DFT results

According to r2SCAN+rVV10, tetragonal SrGa4(112) grown on tetragonal BaTiO3(100) has a minimum atom–atom distance between film and substrate of 1.97 Å and an interfacial dipole shift of -0.452 eV.